Calculated properties

- Hf3In2Ga3 [P-6m2, No. 187]: PW91 mean density of states in a window of roughly ±0.2 eV centred on EF 0.582 states/eV per atom
- Ga2CS [R-3m, No. 166]: PET-MAD-S 1.6 (machine-learned potential) bulk modulus 148 GPa
- TaWSe4, sheet: RPBE mean density of states in a window of roughly ±0.2 eV centred on EF 0.527 states/eV per atom
- Ba3CaP2O [P4/mmm, No. 123]: PBEsol heat of formation -1.3 eV atom⁻¹